Simulation summary

At the r²SCAN ΔSCF on r²SCAN+rVV10 geometries level, a surface O atom (bonded to Si, and to Mo of the adsorbate; 0.4 Å below the adsorbate-free surface's top heavy atom) beside reacted Mo(NMe2)4 (inserted into a surface Si-O bond) on SiO₂ (amorphous, 4.1 surface F per nm²) (coverage 0.69 per nm²) (remark: its lab check passed, but had no case like this; one small patch, and a learned potential made the glass; the surface is metastable, as it has a lower form; other products may be lower) shows a binding energy Eb of the oxygen 1s level with respect to the vacuum level of the surface without adsorbates (calibrated to one measured line) of 535.75 eV, a ΔEB(O 1s) relative to the substrate line of -3.05 eV, an O 1s core-level shift excluding final-state screening, relative to the same line of the substrate of -2.33 eV and an O 1s XPS shift due to final-state effects, measured from the substrate's own peak of -0.72 eV. According to HSE06 ΔSCF on r²SCAN+rVV10 geometries, a surface O atom (bonded to H and 2 La; 0.2 Å above the adsorbate-free surface's top heavy atom) beside reacted XeF2 (split into Xe (with no bond to the surface) and 2 × F (on La)) on hydroxylated hexagonal La₂O₃(0001) with a surface OH concentration of 10.0 × 10¹⁴ cm⁻² (coverage 0.83 per nm²) (remark: its lab check passed, but had no case like this; one of several forms of this termination; the surface is metastable, as it has a lower form; other products may be lower; a little less sure, as it converged slowly) has a binding energy Eb of the oxygen 1s level with respect to the vacuum level of the surface without adsorbates (calibrated to one measured line) of 534.04 eV. At the HSE06 ΔSCF on r²SCAN+rVV10 geometries level, a surface O atom (bonded to Ti, and to Si of the adsorbate; accepting an H bond from O; 0.1 Å above the adsorbate-free surface's top heavy atom) beside the adsorbed product of the step O-H* + SiH3(NiPr2) → O-SiH3* + HNiPr2 on hydroxylated anatase TiO2(001), with 4.7 terminal OH per nm² (coverage 0.78 per nm²) (remark: its lab check passed, but had no case like this; the real surface's full reconstruction is left out; the product may have lower forms) shows a binding energy Eb of the oxygen 1s level with respect to the vacuum level of the surface without adsorbates (calibrated to one measured line) of 536.64 eV and a ΔEB(O 1s) relative to the substrate line of 0.88 eV. At the r²SCAN ΔSCF on r²SCAN+rVV10 geometries level, a surface O atom (bonded to 2 Hf, and to Si of the adsorbate; 1.3 Å below the adsorbate-free surface's top heavy atom) beside intact adsorbed SiMeCl3 on a-HfO₂ (6.7 OH/nm²) (coverage 0.84 per nm²) (remark: its lab check passed, but had no case like this; one small patch, and a learned potential made the glass; at best metastable, as a reacted form is lower; a bond of the surface opens) shows a binding energy Eb of the oxygen 1s level with respect to the vacuum level of the surface without adsorbates (calibrated to one measured line) of 535.87 eV, a ΔEB(O 1s) relative to the substrate line of 1.52 eV, an O 1s core-level shift excluding final-state screening, relative to the same line of the substrate of 0.97 eV and an O 1s XPS shift due to final-state effects, measured from the substrate's own peak of 0.55 eV. According to PBEsol ΔSCF on r²SCAN+rVV10 geometries, a surface O atom (bonded to H and 3 Zn; level with the adsorbate-free surface's top heavy atom) beside reacted HCOOH (split into CHO2 (on Zn) and H (on O)) on pristine wurtzite ZnO(101̄0) (coverage 0.75 per nm²) (remark: other products may be lower) has a binding energy Eb of the oxygen 1s level with respect to the vacuum level of the surface without adsorbates (calibrated to one measured line) of 537.62 eV and a ΔEB(O 1s) relative to the substrate line of 2.00 eV. According to PBEsol ΔSCF on r²SCAN+rVV10 geometries, a surface O atom (bonded to 3 Al, and to Ti of the adsorbate; 0.1 Å below the adsorbate-free surface's top heavy atom; one of 3 alike) beside intact adsorbed TiF4 on clean α-Al₂O₃(0001) (coverage 0.73 per nm²) (remark: its lab check passed, but had no case like this; partly dissociated, with a bond stretched by over 18%) has a binding energy Eb of the oxygen 1s level with respect to the vacuum level of the surface without adsorbates (calibrated to one measured line) of 536.49 eV and a ΔEB(O 1s) relative to the substrate line of 1.03 eV. According to HSE06 ΔSCF on r²SCAN+rVV10 geometries, a surface O atom (bonded to H and 2 Zr, and to Zr of the adsorbate; level with the adsorbate-free surface's top heavy atom) beside the adsorbed product of the step O-H* + Zr(NEtMe)4 → O-Zr(NEtMe)3* + HNEtMe on OH-terminated m-ZrO₂(001) (7.5 bridging OH nm⁻²) (coverage 0.93 per nm²) (remark: its lab check passed, but had no case like this; the product may have lower forms) has a binding energy Eb of the oxygen 1s level with respect to the vacuum level of the surface without adsorbates (calibrated to one measured line) of 536.92 eV and a ΔEB(O 1s) relative to the substrate line of 1.87 eV. At the r²SCAN ΔSCF on r²SCAN+rVV10 geometries level, a surface O atom (bonded to 2 H and Ga; donating an H bond to O; 0.2 Å below the adsorbate-free surface's top heavy atom) beside reacted HCOOH (split into CHO2 (on Ga) and H (on O)) on (010)-oriented β-Ga₂O₃ with a hydroxylated surface (terminal OH: 5.8 × 10¹⁴ cm⁻², bridging OH: 5.8 × 10¹⁴ cm⁻²) (coverage 0.73 per nm²) (remark: its lab check passed, but had no case like this; other products may be lower) shows a binding energy Eb of the oxygen 1s level with respect to the vacuum level of the surface without adsorbates (calibrated to one measured line) of 538.53 eV, a ΔEB(O 1s) relative to the substrate line of 2.79 eV, an O 1s core-level shift excluding final-state screening, relative to the same line of the substrate of 1.38 eV and an O 1s XPS shift due to final-state effects, measured from the substrate's own peak of 1.41 eV.